cadmium(II) telluride (P6422) (for T = 300 K) was studied in r2SCAN+rVV10, where its third- to second-order force ratio F3/F2 in percent at classical thermal displacements equals 25, its Γ_4ph as a percentage of Γ_total for heat-carrying phonons equals 21 and its percentage of lattice thermal conductivity from wave-like tunnelling equals 13.